Crystal & Space group & System & Method & Remark & Result \\
\hline
Ge₂Mn₃Sn & P6/mmm & - & optB86b-vdW & - & DOS within ~0.2 eV of E_F 0.493 states/eV per atom; spin polarization near the Fermi level -18.80 %; largest atomic spin magnetic moment 2.000 μB \\
Al₅As₄N & R3m & - & BEEF-vdW & - & mean atomic volume 20.9 A^3/atom \\
SrInFeF6 & P3m1 & - & SevenNet-0 (machine-learned potential) & without LO-TO splitting & ω_max(Γ) 436 1/cm \\
strontium trisulfide & P4̄2₁m & - & r2SCAN & - & a-axis lattice constant 6.752 angstrom; unit-cell parameter c 3.961 angstrom; density 3.380 g/cc; ⟨d_NN⟩ 2.337 angstrom; Sr–neighbour distance averaged over the 12 closest atoms 3.264 angstrom \\
Be2SSe & P-4m2 & -1.6% uniaxial strain along [110] & r2SCAN & - & average transverse strain 0.469 % \\
ZrS2 & R-3m & +2% biaxial strain in the (0001) plane, other dimensions held & rev-vdW-DF2 & - & calculated minimum vertical band gap 1.396 eV \\
IrKS₂ & R3̄m & - & r2SCAN & - & mean atomic volume 23.8 A^3/atom \\
SrMnGe & P4/nmm & +2% uniaxial strain along [001] & PBEsol & - & average transverse strain -0.313 % \\
MgZnS2 & I-42d & +1% uniaxial strain along [110] & HISS & without LO-TO splitting & ω_max(Γ) 357 1/cm \\
Ga₂SeSi & I4̄2d & ε_biax = +1% in the (100) plane & LDA & - & energy relative to the unstrained structure 1.250 meV/atom; avg. in-plane stress (+ = tension) 0.927 GPa \\
C₄GeHf₂Ti & P3m1 & - & HSE06 & - & heat of formation -0.13 eV/atom \\
AlCoIrTi & Pmmm & same cell size and shape as TiCoNiAl & r2SCAN & - & net magnetization 0.24 μ_B/atom \\